| Compound | Space group | Case | Functional | Remark | Result |
|---|---|---|---|---|---|
| isolated system of one neutral hydrogen atom and one neutral tin atom | - | lowest electronic state found, relative to the separated-atom limit | scalar-relativistic Hartree-Fock | not checked against measurements | interaction potential at an internuclear distance of 1.2 Å 2.800 eV; interaction potential at an internuclear distance of 1.3 Å 0.857 eV; interaction potential at an internuclear distance of 1.4 Å -0.375 eV |
| grain-boundary O in fcc Cu (Σ27 symmetric tilt, (115) plane, [1-10] axis) | - | 1 solute atom per 1.00 nm² | PBEsol | the same calculation in r2SCAN missed its lab check | energy change on moving the solute from an interstitial site in bulk Cu to the most stable segregation site -0.81 eV |
| amorphous SiO2 sandwiched between TiN(001) electrodes with 1.7 additional O atoms/nm² | - | O atom (bonded to 2 Si at 1.62 to 1.64 Å with an angle of 142°; 3.5 Å into the amorphous SiO2 from the electrode's outer plane) in a stack | r2SCAN ΔSCF | atoms' shifts narrowly missed their lab check; one small model of the interface; the shift's zero is unsure by a few tenths of an eV | O 1s binding energy shift relative to the average in amorphous SiO2 at 3 to 5.5 Å from the metal 0.10 eV |
| MoSi2(110) surface step SiClF2(a) → SiClF(a) + F(a) (tetragonal phase, Mo/Si-terminated) | - | - | RPBE//rev-vdW-DF2 | not checked against measurements | ΔE of reaction with adsorbates at infinite separation 0.62 eV |
| Y-doped polar orthorhombic (Pca2_1) HfO2 with Y on 6.25% of cation sites, compensating vacancies on 1.56% and uncompensated vacancies on 1.56% of the O sites | - | fully relaxed, one Hf30Y2O62 special quasirandom structure (SQS), single-domain, x_1 along the long axis and x_3 along P, with P referenced to fluorite | LDA | not checked against measurements | piezoelectric constant e33 -1.50 C m⁻²; piezoelectric constant e31 -0.94 C m⁻²; piezoelectric constant e32 -1.25 C m⁻²; piezoelectric constant e15 -0.08 C m⁻²; piezoelectric constant e24 0.74 C m⁻² |
| normal spinel magnesium aluminum oxide | - | Li-for-Mg substitution | DD-RSH-CAM | a lower state may be missing; the carriers may be the host's own; a charge may not be stable; a further charge may be stable; this method missed its lab check | highest stable charge q 1 e |
| sapphire (aluminum oxide) | - | pair made of a Ca-for-Al substitution and interstitial H, charge +2, C1 symmetry, local vibrational mode: the 2nd highest of 2, a bend or wag of H across its bond to O | r²SCAN | - | deuterium isotopic shift Δν in the harmonic approximation (D substituted for the defect H) -326.6 cm⁻¹; ν(H)/ν(D) (harmonic, H → D at the defect) 1.356 |
| monoclinic HfO2 | P21/c | vacancy of Hf, charge -3, spin 1/2, about C1 symmetry, nucleus: Hf with 7 O at 1.91 to 2.30 Å, 2.09 Å from the atom with the most spin | PBEsol on HSE06 geometries | this charge is never the stable one; the isotropic part lacks core polarization | isotropic hyperfine coupling constant of ¹⁷⁷Hf -16.8 MHz; ¹⁷⁷Hf dipolar HFC A_dip (A∥ = A_iso + 2A_dip) 1.51 MHz |
| an O vacancy near the interface of amorphous HfO2 on monolayer WSe2 | - | 1.5 Å into the amorphous HfO2 from interface 2, at a site bonded to 3 Hf | TASK | one site in one model; a nearby site is lower; a lower state of another sort isn't counted; a lower structure may be missing; the same calculation in HSE06 missed its lab check | U_eff = E(q+1) + E(q−1) − 2E(q) at q = +1 -0.15 eV |
| gas-phase dissociative ionization e⁻ + Sn(hmds) → Sn⁺ + hmds + 2 e⁻ | - | hmds: bis(trimethylsilyl)amido | ωB97M-V//ωB97X-D3(BJ) | not checked against measurements | 0 K thermochemical threshold energy 10.26 eV |
| amorphous SiO2 with 4.1 OH groups/nm² | - | Cl atom (bonded to Al; accepting an H bond from O) of intact adsorbed AlMe2Cl, 0.69 nm⁻² coverage | PBEsol ΔSCF on r2SCAN+rVV10 geometries | its lab check passed, but had no case like this; one small patch, and a learned potential made the glass; the surface is metastable, as it has a lower form | Cl 2p3/2 BE (vs. E_vac of the adsorbate-free surface, one-point calibration to experiment) 204.29 eV |
| adsorbed Ta cluster of size n = 6 on Ru(0001) | - | most stable isomer lying flat on the surface | r2SCAN+rVV10 | - | smallest Ta-Ta separation within the cluster 2.76 angstrom; shortest distance to a surface Ru atom 2.36 angstrom; qB(cluster) 3.70 e; ms of the cluster (Hirshfeld, net) 0.3 μB; adhesion energy from a single-point free-cluster reference at the supported geometry (positive if bound) 29.98 eV |
| the gas-phase reaction Rh(acac)(cod) → Rh(acac) + cod | - | acac: acetylacetonato, cod: 1,5-cyclooctadiene | r2SCAN-D4//PBE0-D3(BJ) | not checked against measurements; a ground state's spin is unsure | bond strength as the dissociation enthalpy at T = 298 K 398.7 kJ mol⁻¹ |
| β-Si3N4 | P63/m | Au on Si's site, charge -1, atom: Au with 4 N at 1.97 to 2.22 Å, part of the defect | r2SCAN ΔSCF | such values missed their lab check, which had only other elements; the ground state's spin is unsure; the frozen core may make Au's shifts too large | Au 4f initial-state CLS vs. Au_Si (q = -3) 3.13 eV |
| Mo(N(CH3)2)4 adsorbed on Mo(110) precovered with 3.4 N(CH3)2 per nm² | - | surface cell area 1.75 nm² | rev-vdW-DF2 | this method missed its lab check on clean surfaces | adsorbate binding energy (negative = attractive) -0.87 eV |
| the aqueous equilibrium [Co(H2O)6]²⁺ + NO2⁻ ⇌ [Co(NO2)(H2O)4]⁺ + 2 H2O | - | ligand, in any protonation state: nitrite | PBE0-D3(BJ)/SMD//B3LYP-D4 with no outer waters | the same calculation in ωB97M-V/SMD missed its lab check; the method's mean absolute error on like measurements is 8.8 log units | log stability constant (log₁₀ K) at 25 °C 4.5 |
| bare MgO(100) | - | Cl atom (bonded to Si, and to Mg of the surface; Cl-Si 2.27 Å, Cl-surface Mg 2.55 Å; one of 2 alike) of intact adsorbed Si2Cl6, coverage 0.71 per nm² | PBEsol ΔSCF on r2SCAN+rVV10 geometries | its lab check passed, but had no case like this; a bond of the surface opens | Cl 2p3/2 BE (vs. E_vac of the adsorbate-free surface, one-point calibration to experiment) 203.36 eV |
| polar orthorhombic (Pca21) Hf0.5Zr0.5O2 with Ba on 3.12% of the cation sites and compensating vacancies on 1.56% of the O sites | - | (111) film at +2% biaxial strain, one quasi-random Zr16Hf15BaO63 cell | r2SCAN+rVV10 | - | mean Bader charge on Ba atoms 1.54 e; mean Bader charge on Hf atoms 2.73 e; mean Bader charge on Zr atoms 2.68 e; mean Bader charge on O atoms -1.36 e |
| In-Ga-Zn oxide (amorphous, 4:1:1 metal atomic ratio) | - | O atom (neighbours In at 2.08 Å (which has 5 O), In at 2.10 Å (5 O), In at 2.13 Å (6 O); 2.52 Å from the defect) at an O vacancy holding one H (charge +1; as H on metal; the missing O was bonded to 3 In and 1 Zn; nearest metals In at 2.0 Å, In at 2.2 Å, Zn at 2.3 Å, In at 2.4 Å and Zn at 3.2 Å) | r²SCAN | such values missed their lab check; a learned potential made the glass | NQCC C_Q for ¹⁷O 2.67 MHz; electric-field-gradient (EFG) asymmetry η 0.62 |
| amorphous InGaZnO4 (cooled at 3 K/ps) | - | O atom (bonded to 2 In and 1 Ga; 3.39 Å from the defect) at an O vacancy (charge +2; the missing O was bonded to 2 In and 1 Zn; nearest metals In at 2.2 Å, Zn at 2.5 Å, Ga at 2.9 Å, In at 3.4 Å and Zn at 3.5 Å) | r²SCAN | not checked against measurements; a learned potential made the glass; without the cell's charged background, about 0.2 eV higher per unit of positive charge; with the core hole its sign may differ | initial-state O 1s core-level shift (CLS) from the mean O binding energy in the defect-free film 0.01 eV; defect-induced initial-state shift in the O 1s binding energy of the same atom 0.21 eV |
| reactant complex of the gas-phase ligand exchange Al(CH3CH(CH3)O)(CH3)2 + Zn(C2H5)2 → Al(CH3CH(CH3)O)(C2H5)(CH3) + Zn(C2H5)(CH3) | - | spin singlet | ωB97M-V//ωB97X-D3(BJ) | not checked against measurements | ΔH(298 K) relative to separated reactants -85.8 kJ mol⁻¹ |
| YOsB4 | Pbam, #55 | after r2SCAN structural relaxation, unit cell with c < a < b | PBEsol + Boltzmann transport with a constant mean free path | not checked against measurements | [ρ(B) − ρ(0)]/ρ(0) (orbital, B ⊥ J, mean of three axes, Bλ = 100 T nm) 1.9 %; [ρ(B) − ρ(0)]/ρ(0) (orbital, B ⊥ J, mean of three axes, Bλ = 1000 T nm) 51 %; orbital LMR at B × MFP = 100 T nm (mean of three axes) 0.74 %; orbital LMR at B × MFP = 1000 T nm (mean of three axes) 13 % |
| disilicon dinitride oxide | Cmc21, #36 | B-for-Si substitution, C1 geometry, q = -1 | HSE06 at r2SCAN's lattice | - | length of the defect's B-O bond 1.484 angstrom |
| P at the Σ9 (221)[1-10] symmetric tilt grain boundary in fcc Ir | - | one solute atom per 0.89 nm² | r²SCAN | only its sign was checked against measurements | change in ideal work of separation per segregant atom, Rice-Wang thermodynamic model, segregant remaining at its as-fractured site (negative if embrittling) -1.43 eV; work of separation with solute minus that without, per area (solute not moved to another surface site after cleavage) -0.26 J m⁻² |